Simulation summary

KSrCO3F (space group #187), (11-20) surface, 13.1 Å thick layer by DFT-PBEsol -> ionization energy 5.5 eV
La3Y3TaNbO14 (space group P1) by DFT-PBE (remark: doubtful: it includes the strain energy of another functional's geometry) -> energy relative to the composition-weighted average of La3Y3Ta2O14 and La3Y3Nb2O14 in their Pm forms 0.013 meV/atom
VPdNi (space group #44), (110) surface, 6.5 Å thick layer by DFT-PBEsol (remark: doubtful: it includes the strain energy of another functional's geometry) -> surface formation energy 2.4 J/m2
GeSb2SeTe3, Bi_Te (next to 3 Ge) in a sheet, 1 of 12 replaced by MACE-MPA-0 (machine-learned potential) -> ΔE_sub 0.8 eV